Crystal & Case & Functional & Remark & Result \\
\hline
amorphous SiO2 with 4.1 OH per nm² & band of the bend of OH bonded to Si (mixed with the Si-O stretch of OH bonded to Si; the lower in wavenumber of 2 such; 3 modes per cell) at the reacting site after the step O-H* + HfCl4 → O-HfCl3* + HCl, 1.5 nm² cell & DFT-PBEsol & not checked against measurements; one small patch, and a learned potential made the glass; the product may have lower forms; rough, from few k-points & infrared intensity (per cell, summed over both in-plane directions) 1000 km/mol \\
clean (0001) surface of ruthenium & band of the C-H stretch of CH bonded to two C and Ru (7 modes per cell) at the reacting site after the step RuCp2 → C10H9Ru* + H* (RuCp2 dissociates at a C-H bond of a ring), cell covering 1.0 square nanometres & r²SCAN+rVV10 & not checked against measurements; the product may have lower forms & infrared intensity (per cell, field normal to the surface) 4.5 km/mol \\
amorphous Si₃N₄ at surface coverages of 4.3 nm⁻² for NH₂ and 4.3 nm⁻² for NH & band of the symmetric N-H stretch of hydrogen-bonded NH2 bonded to Si (one mode per cell) at the reacting site before the step N-H* + Hf(NMe2)4 → N-Hf(NMe2)3* + HNMe2, cell covering 1.2 square nanometres & DFT-PBEsol & not checked against measurements; one small patch, and a learned potential made the glass & infrared intensity (per cell, field normal to the surface) 2.0 km/mol \\
monoclinic HfO₂(001) after amination, bearing bridging NH₂ at 3.8 nm⁻² and bridging OH at 3.8 nm⁻² & band of the O-H stretch of hydrogen-bonded OH bonded to two Hf (3 modes per cell) at the reacting site before the step N-H* + HfCl4 → N-HfCl3* + HCl, cell covering 1.1 square nanometres & DFT-PBEsol & not checked against measurements; rough, from few k-points & infrared intensity (per cell, summed over both in-plane directions) 7800 km/mol \\
H-terminated Si(111) (apart from the reaction site) & band of the Si-H stretch of SiH bonded to three Si (2 modes per cell) beside the reacting site before the step SiH2Cl2(g) → SiHCl2* + H* (at two neighbouring top atoms (bare Si and bare Si)), cell covering 1.2 square nanometres & DFT-PBEsol & not checked against measurements & infrared intensity (per cell, field normal to the surface) 21 km/mol \\
a-InGaZnO₄ surface at a coverage of 6.9 OH/nm² & band of the symmetric N-C stretch of CH2 bonded to C and N (mixed with the C-C stretch of CH3 bonded to C; rock of CH3 bonded to C; the higher in wavenumber of 2 such; one mode per cell) at the reacting site before the step O-H* + O-SiH2(NEt2)* → (O)2SiH2* + HNEt2 (earlier: SiH2(NEt2)2 binds at O-H and loses NEt2 as HNEt2), cell covering 1.2 square nanometres & DFT-PBEsol & not checked against measurements; one small patch, and a learned potential made the glass & infrared intensity (per cell, field normal to the surface) 12 km/mol \\